First-principles data

crystal & system & method & remark & result \\
\hline
amorphous SiO2 with 4.1 OH per nm² & reaction Ru(PhEt)(Et-chd) → Ru(PhEt)* + Et-chd (Ru(PhEt)(Et-chd) = (1-ethyl-1,4-cyclohexadiene)(ethylbenzene)ruthenium) at a full inhibitor layer of (dimethylamino)trimethylsilane (bound by SiMe3(NMe2) + H* → SiC3H9* + C2H7N; 2.8 per nm²), 1.45 nm² cell, gas at 10 Pa & transition-state theory on ωB97M-V//r2SCAN+rVV10 & not checked against measurements; a higher saddle may lie on the way; crowded by its periodic images; from a constrained structure, not a true saddle; one patch of a glass that a learned potential made; other bonds change too; the constraint may raise the top; the slab has a lower form; the true top may be higher; with estimated vibrations & log10 of the net rate per site in s⁻¹ at 150 °C, for this reaction in the absence of competing ones -37.0; log10 of the net rate per site in s⁻¹ at 250 °C, for this reaction in the absence of competing ones -30.3; log10 of the net rate per site in s⁻¹ at 350 °C, for this reaction in the absence of competing ones -25.8 \\
clean TiN(100) & reaction Ru(EtCp)(NC4H4) → Ru(EtCp)* + NC4H4* (Ru(EtCp)(NC4H4) = (ethylcyclopentadienyl)(pyrrolyl)ruthenium) at a full inhibitor layer of butanethiol (bound by BuSH → C4H9S* + ½ H2; 5.6 per nm²), less one molecule per cell,, 10 Pa gas pressure, 1.78 nm² cell & transition-state theory on optB88-vdW//r2SCAN+rVV10 & not checked against measurements; from a constrained structure, not a true saddle; the final products' energy is unknown; the reference layer relaxed to a lower form; with estimated vibrations & log10 of the net rate per site in s⁻¹ at 150 °C, for this reaction in the absence of competing ones -46.7; log10 of the net rate per site in s⁻¹ at 250 °C, for this reaction in the absence of competing ones -38.0; log10 of the net rate per site in s⁻¹ at 350 °C, for this reaction in the absence of competing ones -32.1 \\
clean (111) facet of Cu & reaction Ru(chd)(CO)3 → Ru(chd)(CO)2* + CO* (Ru(chd)(CO)3 = tricarbonyl(1,3-cyclohexadiene)ruthenium) at a full inhibitor layer of butanethiol (bound by BuSH → C4H9S* + ½ H2; 6.1 per nm²), less one molecule per cell,, 10 Pa gas pressure, 1.48 nm² cell & transition-state theory on rev-vdW-DF2//r2SCAN+rVV10 & not checked against measurements; the product can fall back, so it assumes a further step that takes 1 s; with estimated vibrations & log10 of the net rate per site in s⁻¹ at 150 °C, for this reaction in the absence of competing ones -42.0; log10 of the net rate per site in s⁻¹ at 250 °C, for this reaction in the absence of competing ones -36.7; log10 of the net rate per site in s⁻¹ at 350 °C, for this reaction in the absence of competing ones -33.1 \\
amorphous HfO2 with 6.7 OH per nm² & reaction OH* + Hhfac → hfac* + H2O (Hhfac = hexafluoroacetylacetone (enol)), 1.19 nm² cell, gas at 10 Pa & transition-state theory on r2SCAN+rVV10 & this method missed its lab check on sticking probabilities; one patch of a glass that a learned potential made; other bonds change too & log10 of the net rate per site in s⁻¹ at 350 °C, for this reaction in the absence of competing ones 4.0; log10 of the net rate per site in s⁻¹ at 450 °C, for this reaction in the absence of competing ones 3.8 \\